Mo3S5Te, sheet, +0.5% biaxial strain in its plane | GFN1-xTB (tight binding) | CBM effective mass 0.58 m_e
orthorhombic ordered W<sub>0.25</sub>Mo<sub>0.75</sub>S<sub>2</sub> (Pmm2), biaxially strained by +0.8% in the (001) plane | GFN1-xTB (tight binding) (remark: doubtful: it relaxed to a cell whose proportions differ from the given one's by over 8%) | CBM effective mass 0.82 m_e
orthorhombic Ba<sub>3</sub>Ti<sub>2</sub>SnO<sub>9</sub> (Cmm2) | r2SCAN | CBM effective mass 1.16 m_e
monoclinic C<sub>2</sub>Si<sub>3</sub>O<sub>10</sub> (C2) | r2SCAN | CBM effective mass 0.65 m_e
LiBaTiBiO6 (F-43m), at 12 GPa | PBE+U | CBM effective mass 0.37 m_e
monoclinic ordered Cd<sub>0.5</sub>Zn<sub>0.5</sub>WO<sub>4</sub> (P2), uniaxial [100] strain of +2.4%, laterally clamped | PBE (remark: doubtful) | CBM effective mass 1.59 m_e
orthorhombic As<sub>3</sub>N<sub>5</sub> (Imm2), biaxially strained by +1.2% in the (100) plane | r2SCAN | CBM effective mass 0.27 m_e
cubic CsPbBr<sub>3</sub>, at p = 3 GPa | LDA | CBM effective mass 0.16 m_e
Rb2CaSnIBr5 (Pmmm) | PBE+D3(BJ) | CBM effective mass 0.20 m_e
kyawthuite (BiSbO4) (C2/c) | PBEsol+D3(BJ) | CBM effective mass 0.71 m_e
orthorhombic Ga<sub>5</sub>AlP<sub>6</sub> (C222), biaxially strained by -1.2% in the (001) plane | PBEsol | CBM effective mass 0.33 m_e
TiO<sub>2</sub> (anatase), biaxially strained by +2.4% in the (001) plane | GFN1-xTB (tight binding) (remark: doubtful) | CBM effective mass 1.16 m_e [observed: unstrained TiO2 (anatase, I41/amd): electron mass 1 m_e (approximate)]